DFT results

formula	symmetry	system	method	remark	result
Cd<sub>2</sub>Ga<sub>2</sub>O<sub>5</sub>	R3m	sheared by +5.4% between the [0001] and [11-20] axes	DFT-r2SCAN	-	mean distance to the nearest neighbour 2.036 Å; shortest distance from O to its first shell of neighbours 1.898 Å; longest distance from O to its first shell of neighbours 2.217 Å
cesium iodate	R3m	-	DFT-r2SCAN	doubtful: two programs disagree under PBEsol	mean distance to the nearest neighbour 2.094 Å; shortest distance from O to its first shell of neighbours 1.813 Å; longest distance from O to its first shell of neighbours 1.813 Å
Ca<sub>2</sub>Ti<sub>2</sub>SnO<sub>8</sub>	C2/m	ε = +3% along [001], all other strain components zero	DFT-HSE06	-	mean distance to the nearest neighbour 2.025 Å; shortest distance from Ti to its first shell of neighbours 1.890 Å; longest distance from Ti to its first shell of neighbours 2.123 Å
Ni<sub>3</sub>In<sub>2</sub>Te<sub>2</sub>	C2/m	+1.5% (100) biaxial strain, out-of-plane dimension fixed	DFT-r2SCAN	-	mean distance to the nearest neighbour 2.562 Å; shortest distance from In to its first shell of neighbours 2.684 Å; longest distance from In to its first shell of neighbours 2.714 Å
CoNiSi<sub>2</sub>	Pmc2<sub>1</sub>	+1% (001) biaxial strain, out-of-plane dimension fixed	DFT-r2SCAN	-	mean distance to the nearest neighbour 2.270 Å; shortest distance from Si to its first shell of neighbours 2.256 Å; longest distance from Si to its first shell of neighbours 2.607 Å
ZrIr2Si	Cmcm	-2.25% biaxial strain in the (010) plane, other dimensions held	DFT-r2SCAN	-	mean distance to the nearest neighbour 2.482 Å; shortest distance from Zr to its first shell of neighbours 2.725 Å; longest distance from Zr to its first shell of neighbours 3.247 Å
AgAu<sub>3</sub>Hg<sub>4</sub>S<sub>4</sub>	P-1	+3% (100) biaxial strain, out-of-plane dimension fixed	DFT-HSE06	-	mean distance to the nearest neighbour 2.367 Å; shortest distance from Hg to its first shell of neighbours 2.432 Å; longest distance from Hg to its first shell of neighbours 2.639 Å
Ca<sub>3</sub>CrN<sub>3</sub>	Cmcm	at the lattice parameters of Ca<sub>3</sub>TiN<sub>3</sub>	DFT-PBEsol	-	mean distance to the nearest neighbour 2.073 Å; mean distance from the Cr site to its 3 nearest neighbours 1.783 Å
Ti2Ru4Ni2Al3Si	I4mm	-3% biaxial strain in the (001) plane, other dimensions held	DFT-r2SCAN	-	mean distance to the nearest neighbour 2.490 Å; shortest distance from Al to its first shell of neighbours 2.470 Å; longest distance from Al to its first shell of neighbours 3.008 Å
BaAg2IrF8	P2/m	+4.5% biaxial strain in the (100) plane, other dimensions held	DFT-r2SCAN	-	mean distance to the nearest neighbour 2.185 Å; shortest distance from F to its first shell of neighbours 1.947 Å; longest distance from F to its first shell of neighbours 3.002 Å
BaSrCrSnO<sub>6</sub>	F-43m	+3% (001) biaxial strain, out-of-plane dimension fixed	DFT-r2SCAN	-	mean distance to the nearest neighbour 2.160 Å; shortest distance from Sn to its first shell of neighbours 2.080 Å; longest distance from Sn to its first shell of neighbours 2.099 Å
FeRhAl<sub>2</sub>	P4/mmm	at the lattice parameters of FeCoAl<sub>2</sub>	DFT-PBEsol	-	mean distance to the nearest neighbour 2.428 Å; mean distance from the Rh site to its 8 nearest neighbours 2.509 Å
BaCr<sub>2</sub>O<sub>4</sub>	I4<sub>1</sub>/amd	at the lattice parameters of BaMo<sub>2</sub>O<sub>4</sub>	DFT-r2SCAN	-	mean distance to the nearest neighbour 2.111 Å; mean distance from the Cr site to its 6 nearest neighbours 2.133 Å
TaSn3S8	P-3m1	-1.5% biaxial strain in the (0001) plane, other dimensions held	r2SCAN+D3(BJ)	-	mean distance to the nearest neighbour 2.525 Å; shortest distance from Ta to its first shell of neighbours 2.498 Å; longest distance from Ta to its first shell of neighbours 2.498 Å
Co<sub>5</sub>Pd<sub>2</sub>Ni<sub>5</sub>	C2/m	-3% (010) biaxial strain, out-of-plane dimension fixed	DFT-r2SCAN	-	mean distance to the nearest neighbour 2.373 Å; shortest distance from Ni to its first shell of neighbours 2.335 Å; longest distance from Ni to its first shell of neighbours 2.594 Å
Ge<sub>2</sub>MnTe<sub>4</sub>	R-3m	+1.5% (0001) biaxial strain, out-of-plane dimension fixed	r2SCAN+rVV10	-	mean distance to the nearest neighbour 2.779 Å; shortest distance from Mn to its first shell of neighbours 2.786 Å; longest distance from Mn to its first shell of neighbours 2.786 Å